Calculated properties

Cs4TeSe5 (Cm); revTPSS (remark: doubtful: it includes the strain energy of another functional's geometry); formation energy referenced to the Cc phases of Cs2Te3 and Cs2Se3 -25.94 meV/atom